Q: What does HSE06 on r2SCAN geometries give for an O atom (bonded to 2 Ga and 1 Zn at 1.86 to 1.99 Å) in gallium zinc oxide (amorphous, 1 Ga per 1 Zn) (defect-free, quenched sample 2) (remark: such values missed their lab check; a learned potential made the glass)?
A: The NQCC C_Q for ¹⁷O is 5.07 MHz.

Task: estimate the r2SCAN+rVV10//rev-vdW-DF2 result for CH2C(CH2)NC on Ni-terminated delta-Ni2Si(100) (axes b < a < c) (remark: the same calculation in rev-vdW-DF2 missed its lab check).
Answer: E_f [CH4(g)/NH3(g)/H2(g) reference] 5.37 eV

Task: estimate the optB88-vdW//rev-vdW-DF2 result for the reaction AlH(EtCp)* → AlH* + (EtCp)* on Al/Co-terminated CoAl(110) (remark: the same calculation in rev-vdW-DF2 missed its lab check; no saddle, and the path may rise further).
Answer: activation energy along the proposed path, from the adsorbed reactant 0.73 eV

Q: What does r2SCAN with semicore states give for an O atom (bonded to 2 In and 2 Zn at 1.97 to 2.21 Å) in a-In–Ga–Zn–O with cation ratio In:Ga:Zn = 3:1:2 (defect-free, quenched sample 5) (remark: such values missed their lab check; a learned potential made the glass)?
A: The NQCC C_Q for ¹⁷O is -1.67 MHz.

Q: What does LDA on r2SCAN geometries give for the I1 stacking fault on (0001) in AlN (P63mc) (under 2% tensile biaxial strain in the plane)?
A: The −eΔφ across the fault, going toward the cation face (φ = electrostatic potential) is -0.355 eV.

Task: estimate the r2SCAN + Landauer transport result for the fcc Rh(111) / 4 atomic planes of bcc W(110) / fcc Rh(111) junction (listed from the bottom up, matched at 6:5:6 surface cells, strained by up to 2.6%, each crystal's close-packed rows turned from the last one's by 19° then 19°, the two leads twinned) (remark: this method missed its lab check on sharp joins of pure metals; an idealized interface; it has moments that may be an artifact).
Answer: specific resistance 2.07 fΩ m², ⟨R⟩, average electron reflection probability 82.2 % and Landauer conductance per unit area 0.3974 ×10¹⁵ S/m²

Task: estimate the r2SCAN on HSE06 geometries result for a substitutional selenium impurity in diamond cubic silicon (Fd-3m, no. 227) (charge +1, spin 1/2, about Td symmetry, nucleus: Si with 4 Si at 2.35 to 2.36 Å, 3.71 Å from the atom with the most spin, mean of 12 alike).
Answer: Voronoi spin population of the atom 0.009 electrons

Q: What does DFT-HSE06 give for H_O (one H on an O site) in amorphous In-Ga-Zn oxide with In:Ga:Zn = 10:1:1 (mean over 5 sites with 3 In around the site, Fermi level at the conduction band minimum, against ½O2 and ½H2) (remark: a learned potential made the glass; not checked against measurements)?
A: The formation energy at charge +1 is 2.55 eV.

Q: What does DFT-r2SCAN give for fluorine interstitial (F_i) in a-In-Ga-Zn-O with In:Ga:Zn = 2:2:1 (charge -1, as a fluoride ion, with F bonded to In at 2.19 Å, In at 2.25 Å, In at 2.56 Å) (remark: a learned potential made the glass)?
A: The largest harmonic vibrational wavenumber with only the defect atoms free to move is 319 cm-1 and the AIM charge q(F) of that atom is -0.80 e.

Q: What does DFT-HSE06 give for interstitial tungsten in zinc-blende indium phosphide (F-43m, no. 216)?
A: The shortest W–P bond length, q = +3 is 2.42 Å, the shortest W–P bond length, q = +2 is 2.47 Å and the shortest W–P bond length, q = +1 is 2.34 Å.

Task: estimate the PBEsol + defect scattering theory result for Rh on Nb's site in Nb (Im-3m).
Answer: dρ_0/dc (c → 0) 1.88 μΩ cm per at.%

Task: estimate the HSE06 ΔSCF on r2SCAN geometries result for a zirconium monovacancy in zirconium silicate (I4_1/amd, no. 141) (charge -4, atom: Zr with 8 O at 1.97 to 2.45 Å, 3.5 Å from the defect) (remark: such values missed their lab check, which had only other elements).
Answer: ΔBE(Zr 3d) vs. defect-free bulk -1.44 eV

Task: estimate the B2GP-PLYP-D3(BJ)//ωB97X-D3(BJ) result for the gas-phase electron-impact dissociative ionization Ti(SH) + e⁻ → SH⁺ + Ti + 2e⁻ (remark: not checked against measurements; a ground state's spin is unsure).
Answer: reaction threshold energy from thermochemistry at 0 K 13.33 eV

Q: What does scalar-relativistic r2SCAN give for an isolated neutral Li–Ar atom pair (lowest electronic state found)?
A: The relative energy E_rel of the second-lowest vs. the lowest electronic configuration found at 0.05 Å is 0.04 eV, the relative energy E_rel of the second-lowest vs. the lowest electronic configuration found at 0.07 Å is 0.01 eV, the relative energy E_rel of the second-lowest vs. the lowest electronic configuration found at 0.1 Å is 0.29 eV, the relative energy E_rel of the second-lowest vs. the lowest electronic configuration found at 0.125 Å is 0.04 eV, the relative energy E_rel of the second-lowest vs. the lowest electronic configuration found at 0.3 Å is 0.96 eV and the relative energy E_rel of the second-lowest vs. the lowest electronic configuration found at 0.35 Å is 0.71 eV.

Q: What does RPBE//rev-vdW-DF2 give for Al(CH3CH(CH2)CH3)2(acac) adsorbed on Al/Sc-terminated Al3Sc(111) (acac: acetylacetonate) (remark: the same calculation in rev-vdW-DF2 missed its lab check)?
A: The adsorption energy (negative values indicate binding) is 0.93 eV and the formation energy referenced to solid Al and gas-phase CH4, H2O and H2 is 11.85 eV.

Q: What does DFT-PBEsol give for indium and tantalum co-doped tetragonal-phase HfO2 (P42/nmc), at 6.25% and 6.25% of cation sites, respectively (stress-free, one quasi-random Hf28In2Ta2O64 cell) (remark: the same calculation in r2SCAN+rVV10 missed its lab check; the tetragonal cell is distorted, and is tetragonal only on average)?
A: The mean static relative permittivity at constant strain is 61.4, the lowest principal low-frequency permittivity at constant strain, electronic plus ionic is 19.2, the intermediate principal value of the clamped static dielectric tensor is 66.0 and the highest principal static k value at fixed strain is 99.0.